First-principles data

HCOOH(ads) → HCOO(ads) + H(ads) on Rh(111) at a CO precoverage of 6.0 nm⁻², 1.01 nm² cell by rev-vdW-DF2 (remark: this method missed its lab check on clean surfaces' barriers; any barrier to entering the layer is left out) → apparent activation energy relative to the gas-phase reactant -0.41 eV
the reaction CH3CH(CH3)CH(CH3)CH3* → CH3CH(CH3)C(CH3)CH3* + H* on Ru(0001) by RPBE//rev-vdW-DF2 → apparent activation energy relative to the gas-phase reactant 1.82 eV
MoO₂Cl₂* → MoOCl₂* + O* on Mo(321) with 10.8 × 10¹⁴ O atoms/cm² present beforehand, 1.11 nm² cell by r²SCAN+rVV10//rev-vdW-DF2 (remark: the same calculation in rev-vdW-DF2 missed its lab check on clean surfaces' barriers; the barrier may be far too high, as the path may not begin at the reactant's lowest pose; the saddle has no imaginary mode on a rigid slab; the layer rearranges into a higher form than its reference, and a lower one may exist; an earlier saddle may be higher) → apparent activation energy relative to the gas-phase reactant -2.28 eV, difference in gas-referenced transition-state energy between the covered and clean surfaces (covered − clean) 4.29 eV